Relaxed structures from a DFT study of interstitial H at the Frank partial of vacancy type in Si (Fd-3m)

They can include metastable forms and reference structures, such as a clean host or a free molecule. Learned potentials proposed many of the starting structures, and made any amorphous part.

The defect in the dipole's cell (HSi616, net moment 1 μB), relaxed in r2SCAN:
617
Lattice="21.269 -20.057 -2.2998 19.0102 20.057 1.6686 0 0 15.3992" pbc="T T T"
Si 34.026 -6.039 -0.571
Si 34.029 -3.64 -0.591
Si 36.267 -2.787 -0.602
Si 31.853 -7.053 -0.54
Si 29.527 -3.241 -0.531
Si 22.99 -13.387 -0.353
Si 23.019 -11.036 -0.359
Si 29.709 -10.598 -0.44
Si 25.246 -10.168 -0.389
Si 25.274 -7.813 -0.391
Si 20.74 -7.29 -0.356
Si 27.459 -6.821 -0.427
Si 20.737 -4.982 -0.356
Si 27.455 -4.455 -0.411
Si 22.941 -4.206 -0.37
Si 18.601 -1.137 -0.376
Si 18.43 -17.278 -0.32
Si 20.704 -16.525 -0.332
Si 20.734 -14.175 -0.33
Si 16.187 -13.316 -0.287
Si 16.199 -10.954 -0.284
Si 18.481 -10.336 -0.321
Si 18.5 -8.016 -0.333
Si 14.016 -6.88 -0.287
Si 14.034 -4.546 -0.326
Si 16.339 -4.169 -0.344
Si 22.831 -1.921 -0.335
Si 24.966 -1.117 -0.305
Si 11.757 -9.712 -0.184
Si 11.727 -7.325 -0.155
Si 24.959 1.145 -0.202
Si 7.354 -6.052 -0.076
Si 27.27 1.347 -0.066
Si 7.387 -3.635 -0.035
Si 9.657 -2.886 -0.041
Si 0.562 0.392 0.034
Si 2.811 -0.38 0.054
Si 7.307 0.439 0.138
Si 9.543 -0.349 0.246
Si 13.179 -1.369 1.274
Si 33.055 -0.416 1.315
Si 39.695 -0.378 1.321
Si 30.854 0.406 1.271
Si 37.447 0.395 1.305
Si 30.725 -6.346 1.403
Si 30.742 -3.929 1.368
Si 32.916 -2.86 1.351
Si 15.457 -1.138 1.427
Si 30.631 2.934 1.411
Si 32.899 3.664 1.394
Si 32.924 6.082 1.426
Si 26.364 -13.258 1.545
Si 26.391 -10.882 1.532
Si 28.573 -9.884 1.493
Si 28.608 -7.496 1.488
Si 24.119 -7.139 1.543
Si 26.298 -3.866 1.544
Si 19.643 -1.917 1.543
Si 15.43 1.127 1.527
Si 28.551 7.362 1.502
Si 28.519 9.747 1.53
Si 21.855 -17.287 1.591
Si 24.114 -16.49 1.58
Si 17.32 -14.119 1.631
Si 24.136 -14.127 1.57
Si 19.595 -13.419 1.602
Si 19.621 -11.081 1.599
Si 21.874 -10.315 1.571
Si 15.108 -10.091 1.648
Si 21.893 -7.982 1.567
Si 15.107 -7.747 1.632
Si 17.397 -7.238 1.595
Si 17.421 -4.94 1.58
Si 24.113 -4.812 1.557
Si 19.641 -4.223 1.57
Si 12.963 -3.655 1.597
Si 21.796 -1.15 1.587
Si 21.752 1.151 1.639
Si 17.538 1.949 1.595
Si 23.952 4.179 1.642
Si 26.251 4.567 1.635
Si 26.266 6.903 1.608
Si 24.076 10.983 1.62
Si 24.089 13.344 1.632
Si 12.834 -10.642 1.723
Si 26.098 -1.57 1.673
Si 23.912 1.902 1.704
Si 17.355 4.228 1.675
Si 12.769 4.42 1.74
Si 19.555 5.006 1.661
Si 19.543 7.313 1.674
Si 14.985 7.808 1.716
Si 21.782 8.04 1.651
Si 15.016 10.168 1.722
Si 21.795 10.359 1.652
Si 17.244 11.044 1.692
Si 17.272 13.397 1.694
Si 19.528 14.188 1.671
Si 19.556 16.539 1.681
Si 21.829 17.293 1.671
Si 8.409 -6.995 1.833
Si 10.654 -6.368 1.794
Si 10.658 -3.949 1.842
Si 12.796 6.798 1.758
Si 10.56 10.598 1.777
Si 3.97 -3.549 1.919
Si 6.242 -2.801 1.908
Si 10.688 3.144 1.937
Si 6.225 3.66 1.943
Si 6.235 6.054 1.917
Si 8.414 7.054 1.884
Si 6.19 -0.388 2.038
Si 27.736 0.116 1.974
Si 3.952 0.407 1.991
Si 3.989 2.8 1.954
Si 10.561 0.677 2.228
Si 29.721 -0.683 3.018
Si 12.602 -0.122 3.141
Si 36.36 -0.396 3.248
Si 34.15 0.418 3.232
Si 31.865 -7.069 3.322
Si 34.038 -6.053 3.283
Si 34.05 -3.659 3.267
Si 29.594 -3.156 3.27
Si 36.283 -2.79 3.255
Si 34.04 2.829 3.308
Si 36.305 3.576 3.285
Si 29.71 -10.6 3.412
Si 27.475 -6.799 3.424
Si 27.506 -4.422 3.44
Si 16.467 -1.899 3.366
Si 14.216 1.583 3.443
Si 29.621 3.986 3.365
Si 29.623 6.404 3.403
Si 31.867 7.027 3.365
Si 18.439 -17.275 3.536
Si 20.71 -16.522 3.521
Si 20.738 -14.172 3.523
Si 22.994 -13.383 3.499
Si 23.024 -11.031 3.492
Si 18.477 -10.34 3.529
Si 25.252 -10.16 3.462
Si 18.493 -8.022 3.518
Si 25.285 -7.801 3.461
Si 20.732 -7.297 3.496
Si 20.723 -4.99 3.497
Si 14.035 -4.545 3.523
Si 16.341 -4.167 3.504
Si 22.922 -4.215 3.488
Si 22.766 -1.934 3.535
Si 18.614 -1.137 3.457
Si 18.567 1.163 3.509
Si 25.174 7.773 3.537
Si 25.169 10.118 3.534
Si 27.441 10.674 3.47
Si 16.181 -13.32 3.563
Si 16.195 -10.958 3.566
Si 14.016 -6.879 3.562
Si 24.876 -1.113 3.59
Si 20.715 1.933 3.555
Si 27.317 3.676 3.563
Si 13.969 3.868 3.639
Si 20.652 4.239 3.577
Si 16.158 4.821 3.61
Si 22.868 4.956 3.566
Si 16.153 7.148 3.632
Si 22.886 7.256 3.567
Si 18.379 7.997 3.603
Si 18.396 10.33 3.61
Si 20.65 11.101 3.582
Si 13.901 13.265 3.648
Si 20.676 13.44 3.59
Si 16.128 14.139 3.623
Si 22.953 14.145 3.564
Si 16.148 16.503 3.621
Si 18.406 17.301 3.61
Si 11.756 -9.712 3.665
Si 11.726 -7.324 3.694
Si 24.853 1.153 3.684
Si 11.661 7.492 3.697
Si 11.698 9.882 3.696
Si 13.876 10.888 3.654
Si 7.354 -6.051 3.773
Si 7.387 -3.634 3.815
Si 9.657 -2.885 3.809
Si 27.133 1.379 3.838
Si 9.555 6.322 3.807
Si 2.813 -0.38 3.906
Si 0.565 0.393 3.888
Si 7.361 2.875 3.871
Si 9.543 3.891 3.857
Si 7.307 0.439 3.99
Si 9.543 -0.349 4.098
Si 30.732 0.362 4.982
Si 13.188 -1.369 5.122
Si 32.971 -0.425 5.087
Si 30.718 -6.324 5.24
Si 30.735 -3.891 5.201
Si 32.913 -2.865 5.185
Si 39.714 -0.38 5.186
Si 37.477 0.397 5.179
Si 30.616 2.909 5.246
Si 32.885 3.66 5.242
Si 28.573 -9.882 5.343
Si 28.611 -7.492 5.337
Si 15.469 -1.138 5.273
Si 32.917 6.078 5.275
Si 28.549 7.357 5.349
Si 21.856 -17.287 5.444
Si 24.114 -16.489 5.432
Si 24.137 -14.126 5.421
Si 26.365 -13.257 5.395
Si 19.617 -11.084 5.449
Si 26.393 -10.881 5.382
Si 21.872 -10.316 5.421
Si 21.891 -7.984 5.416
Si 17.391 -7.242 5.445
Si 24.118 -7.138 5.391
Si 17.412 -4.944 5.431
Si 24.116 -4.811 5.402
Si 19.63 -4.226 5.423
Si 26.305 -3.86 5.38
Si 12.964 -3.654 5.446
Si 19.607 -1.92 5.401
Si 15.433 1.127 5.364
Si 17.541 1.948 5.425
Si 28.518 9.744 5.378
Si 17.312 -14.125 5.48
Si 19.59 -13.423 5.451
Si 15.103 -10.095 5.498
Si 15.102 -7.75 5.482
Si 26.071 -1.57 5.529
Si 21.748 -1.149 5.452
Si 21.698 1.152 5.502
Si 17.354 4.226 5.521
Si 23.939 4.189 5.494
Si 26.243 4.572 5.481
Si 19.553 5.006 5.505
Si 26.26 6.907 5.457
Si 19.542 7.313 5.52
Si 21.78 8.041 5.494
Si 21.794 10.36 5.499
Si 17.245 11.043 5.542
Si 24.074 10.986 5.464
Si 24.088 13.347 5.479
Si 17.274 13.396 5.544
Si 19.529 14.188 5.521
Si 19.557 16.538 5.532
Si 21.831 17.293 5.522
Si 12.83 -10.644 5.572
Si 10.655 -6.367 5.644
Si 23.84 1.918 5.584
Si 12.771 4.419 5.59
Si 12.797 6.797 5.608
Si 14.987 7.807 5.567
Si 15.018 10.167 5.572
Si 10.565 10.588 5.634
Si 8.41 -6.994 5.682
Si 10.659 -3.948 5.691
Si 8.414 7.053 5.735
Si 3.97 -3.551 5.771
Si 6.242 -2.802 5.758
Si 27.687 0.135 5.84
Si 3.949 0.407 5.845
Si 3.988 2.8 5.805
Si 10.69 3.143 5.787
Si 6.224 3.659 5.793
Si 6.235 6.053 5.767
Si 6.189 -0.389 5.89
Si 10.568 0.677 6.078
Si 29.698 -0.669 6.837
Si 12.613 -0.119 6.989
Si 34.068 0.404 7.042
Si 34.033 -6.047 7.129
Si 34.041 -3.651 7.113
Si 29.581 -3.14 7.112
Si 36.275 -2.788 7.1
Si 36.307 -0.393 7.077
Si 36.293 3.568 7.134
Si 31.858 -7.055 7.162
Si 16.457 -1.901 7.224
Si 34.021 2.82 7.151
Si 29.611 3.975 7.206
Si 29.617 6.396 7.25
Si 31.86 7.024 7.213
Si 22.99 -13.385 7.348
Si 23.021 -11.033 7.341
Si 29.711 -10.6 7.26
Si 25.25 -10.161 7.311
Si 25.283 -7.801 7.308
Si 20.728 -7.3 7.345
Si 27.473 -6.795 7.271
Si 20.72 -4.994 7.345
Si 27.501 -4.417 7.282
Si 22.919 -4.217 7.333
Si 18.601 -1.137 7.323
Si 14.232 1.583 7.292
Si 27.44 10.675 7.319
Si 18.424 -17.279 7.386
Si 20.701 -16.526 7.37
Si 20.733 -14.175 7.372
Si 16.175 -13.324 7.412
Si 16.191 -10.962 7.416
Si 18.473 -10.343 7.379
Si 18.49 -8.025 7.368
Si 14.014 -6.882 7.412
Si 14.031 -4.547 7.373
Si 16.336 -4.17 7.355
Si 22.739 -1.937 7.384
Si 24.843 -1.114 7.436
Si 18.523 1.162 7.36
Si 20.658 1.938 7.405
Si 27.304 3.685 7.409
Si 20.64 4.244 7.427
Si 22.855 4.969 7.415
Si 22.878 7.267 7.416
Si 25.164 7.789 7.378
Si 25.165 10.129 7.379
Si 20.651 11.099 7.432
Si 20.676 13.438 7.441
Si 22.953 14.142 7.415
Si 11.754 -9.714 7.515
Si 11.725 -7.326 7.544
Si 24.815 1.152 7.533
Si 13.972 3.866 7.489
Si 16.161 4.818 7.46
Si 16.156 7.145 7.482
Si 11.664 7.487 7.549
Si 18.382 7.995 7.454
Si 18.398 10.328 7.461
Si 13.879 10.883 7.507
Si 13.907 13.259 7.504
Si 16.133 14.135 7.477
Si 16.155 16.499 7.477
Si 18.412 17.3 7.464
Si 7.354 -6.052 7.623
Si 11.702 9.875 7.551
Si 7.388 -3.635 7.665
Si 9.658 -2.886 7.659
Si 27.089 1.394 7.694
Si 7.362 2.874 7.721
Si 9.544 3.89 7.706
Si 9.556 6.32 7.657
Si 2.815 -0.381 7.764
Si 0.567 0.393 7.751
Si 7.309 0.438 7.838
Si 9.546 -0.349 7.946
Si 30.705 0.363 8.827
Si 32.941 -0.425 8.936
Si 30.724 -3.888 9.043
Si 32.901 -2.864 9.033
Si 13.183 -1.367 8.974
Si 39.678 -0.379 9.033
Si 37.42 0.392 9.026
Si 30.714 -6.32 9.085
Si 15.462 -1.138 9.129
Si 30.6 2.907 9.096
Si 32.871 3.656 9.088
Si 32.91 6.075 9.122
Si 26.364 -13.257 9.244
Si 26.392 -10.881 9.23
Si 28.573 -9.883 9.189
Si 28.61 -7.494 9.181
Si 24.116 -7.138 9.238
Si 24.114 -4.81 9.248
Si 26.3 -3.855 9.224
Si 15.434 1.127 9.227
Si 28.543 7.356 9.195
Si 28.516 9.744 9.226
Si 21.853 -17.288 9.291
Si 24.113 -16.49 9.28
Si 17.306 -14.128 9.33
Si 24.135 -14.127 9.27
Si 19.585 -13.426 9.301
Si 19.615 -11.086 9.298
Si 21.87 -10.317 9.27
Si 15.102 -10.098 9.348
Si 21.89 -7.985 9.265
Si 15.101 -7.753 9.332
Si 17.391 -7.244 9.296
Si 17.412 -4.946 9.281
Si 19.63 -4.228 9.273
Si 12.963 -3.654 9.296
Si 19.614 -1.922 9.26
Si 21.757 -1.149 9.317
Si 21.645 1.15 9.339
Si 17.542 1.949 9.296
Si 23.924 4.198 9.339
Si 26.22 4.611 9.306
Si 26.247 6.934 9.295
Si 24.076 10.982 9.318
Si 24.089 13.343 9.331
Si 12.828 -10.648 9.423
Si 26.041 -1.566 9.366
Si 23.77 1.929 9.403
Si 17.354 4.227 9.375
Si 12.772 4.417 9.441
Si 19.553 5.006 9.362
Si 19.543 7.313 9.374
Si 14.989 7.804 9.417
Si 21.781 8.041 9.351
Si 15.02 10.164 9.425
Si 21.795 10.359 9.352
Si 17.247 11.042 9.394
Si 17.275 13.395 9.398
Si 19.531 14.186 9.374
Si 19.558 16.537 9.386
Si 21.831 17.292 9.374
Si 8.41 -6.996 9.532
Si 10.654 -6.368 9.494
Si 10.659 -3.949 9.542
Si 12.799 6.794 9.46
Si 10.562 10.596 9.479
Si 3.972 -3.552 9.622
Si 6.244 -2.802 9.608
Si 10.69 3.143 9.637
Si 6.226 3.66 9.643
Si 6.236 6.054 9.617
Si 8.415 7.053 9.584
Si 6.194 -0.389 9.74
Si 27.634 0.15 9.673
Si 3.957 0.407 9.695
Si 3.99 2.8 9.655
Si 10.564 0.677 9.928
Si 29.631 -0.691 10.655
Si 12.607 -0.12 10.842
Si 36.255 -0.393 10.942
Si 33.993 0.408 10.916
Si 31.85 -7.052 11.011
Si 34.025 -6.046 10.979
Si 34.026 -3.651 10.964
Si 29.562 -3.153 10.957
Si 36.259 -2.787 10.952
Si 34.004 2.82 10.999
Si 36.28 3.565 10.983
Si 29.709 -10.599 11.109
Si 27.47 -6.806 11.114
Si 27.497 -4.433 11.119
Si 16.458 -1.9 11.076
Si 14.224 1.582 11.147
Si 29.591 3.978 11.053
Si 29.611 6.397 11.098
Si 31.856 7.019 11.063
Si 18.426 -17.279 11.23
Si 20.701 -16.525 11.218
Si 20.733 -14.175 11.22
Si 22.99 -13.386 11.197
Si 23.021 -11.034 11.19
Si 18.471 -10.346 11.228
Si 25.249 -10.163 11.159
Si 18.49 -8.026 11.217
Si 25.282 -7.805 11.154
Si 20.73 -7.301 11.195
Si 20.721 -4.994 11.195
Si 14.033 -4.546 11.223
Si 16.339 -4.169 11.206
Si 22.921 -4.218 11.183
Si 22.769 -1.938 11.248
Si 18.602 -1.136 11.176
Si 18.546 1.164 11.228
Si 27.276 3.751 11.226
Si 25.17 7.777 11.243
Si 25.167 10.121 11.237
Si 27.441 10.673 11.169
Si 16.168 -13.332 11.262
Si 16.188 -10.967 11.265
Si 14.015 -6.88 11.262
Si 24.88 -1.115 11.311
Si 24.71 1.149 11.343
Si 20.689 1.936 11.286
Si 13.972 3.866 11.341
Si 20.646 4.242 11.283
Si 16.16 4.819 11.313
Si 22.862 4.964 11.275
Si 16.156 7.146 11.334
Si 22.882 7.262 11.273
Si 18.381 7.995 11.306
Si 18.398 10.327 11.312
Si 20.652 11.099 11.284
Si 20.677 13.438 11.292
Si 16.127 14.139 11.326
Si 22.954 14.142 11.266
Si 16.144 16.504 11.327
Si 18.403 17.3 11.314
Si 11.756 -9.714 11.365
Si 11.726 -7.325 11.394
Si 26.944 1.494 11.437
Si 11.662 7.491 11.397
Si 11.698 9.882 11.397
Si 13.877 10.886 11.355
Si 13.9 13.263 11.352
Si 7.355 -6.053 11.474
Si 7.388 -3.635 11.515
Si 9.658 -2.886 11.509
Si 9.556 6.321 11.507
Si 2.81 -0.381 11.606
Si 0.56 0.392 11.588
Si 7.362 2.874 11.571
Si 9.544 3.891 11.556
Si 7.31 0.439 11.689
Si 9.546 -0.349 11.797
Si 13.181 -1.368 12.825
Si 32.827 -0.424 12.811
Si 30.263 0.371 12.763
Si 30.703 -6.322 12.937
Si 30.698 -3.891 12.905
Si 32.879 -2.857 12.881
Si 39.685 -0.38 12.872
Si 37.432 0.393 12.857
Si 32.848 3.632 12.94
Si 28.571 -9.884 13.04
Si 28.602 -7.496 13.033
Si 15.46 -1.138 12.98
Si 30.55 2.915 12.96
Si 32.9 6.061 12.974
Si 28.549 7.357 13.049
Si 21.854 -17.287 13.139
Si 24.113 -16.49 13.128
Si 24.135 -14.127 13.119
Si 19.588 -13.423 13.149
Si 26.364 -13.258 13.093
Si 19.619 -11.083 13.147
Si 26.39 -10.882 13.079
Si 21.874 -10.312 13.119
Si 21.899 -7.978 13.114
Si 17.395 -7.24 13.145
Si 24.128 -7.128 13.087
Si 17.417 -4.942 13.132
Si 24.131 -4.795 13.093
Si 19.636 -4.225 13.124
Si 26.325 -3.833 13.06
Si 12.963 -3.655 13.147
Si 19.618 -1.919 13.11
Si 15.431 1.127 13.077
Si 17.539 1.949 13.149
Si 28.518 9.744 13.077
Si 17.31 -14.127 13.177
Si 15.107 -10.092 13.198
Si 15.105 -7.748 13.181
Si 26.228 -1.515 13.174
Si 21.763 -1.148 13.165
Si 21.705 1.153 13.224
Si 17.355 4.227 13.227
Si 23.944 4.189 13.197
Si 26.247 4.577 13.194
Si 19.555 5.005 13.214
Si 26.259 6.91 13.167
Si 19.544 7.312 13.225
Si 21.782 8.04 13.203
Si 21.796 10.359 13.203
Si 17.245 11.043 13.242
Si 24.077 10.982 13.17
Si 24.09 13.343 13.182
Si 17.273 13.396 13.245
Si 19.529 14.187 13.222
Si 19.556 16.538 13.233
Si 21.83 17.292 13.222
Si 12.835 -10.641 13.272
Si 10.655 -6.368 13.344
Si 27.795 0.33 13.279
Si 23.85 1.917 13.308
Si 12.77 4.419 13.291
Si 12.797 6.797 13.308
Si 14.987 7.807 13.267
Si 15.017 10.168 13.274
Si 10.558 10.599 13.328
Si 8.41 -6.996 13.382
Si 10.659 -3.949 13.391
Si 8.414 7.054 13.433
Si 3.971 -3.551 13.47
Si 6.242 -2.802 13.457
Si 3.952 0.407 13.541
Si 3.989 2.8 13.503
Si 10.689 3.144 13.487
Si 6.225 3.659 13.492
Si 6.235 6.054 13.466
Si 6.19 -0.389 13.587
Si 10.564 0.678 13.778
H 31.642 -1.586 14.738
Si 12.605 -0.12 14.692
Si 34.041 0.392 14.729
Si 30.277 -0.935 14.781
Si 36.292 -0.394 14.769
Si 34.013 2.81 14.845
Si 36.285 3.565 14.83
Si 16.458 -1.901 14.925
Si 29.619 4.004 14.922
Si 31.869 7.028 14.915
Si 14.222 1.583 14.997
Si 29.625 6.414 14.957
Si 27.442 10.673 15.02
Si 18.545 1.163 15.077
Si 20.687 1.935 15.134
Si 27.327 3.669 15.118
Si 20.651 4.241 15.133
Si 22.869 4.961 15.123
Si 22.884 7.26 15.123
Si 25.172 7.778 15.094
Si 25.168 10.121 15.087
Si 20.651 11.1 15.133
Si 20.676 13.439 15.141
Si 22.954 14.143 15.115
Si 13.97 3.867 15.19
Si 16.159 4.82 15.162
Si 16.154 7.147 15.183
Si 11.661 7.492 15.246
Si 18.38 7.996 15.155
Si 11.697 9.882 15.245
Si 18.397 10.329 15.161
Si 13.874 10.889 15.205
Si 13.898 13.267 15.2
Si 16.126 14.139 15.173
Si 16.143 16.503 15.171
Si 18.402 17.3 15.16
Si 7.361 2.875 15.42
Si 9.543 3.891 15.406
Si 9.555 6.322 15.356
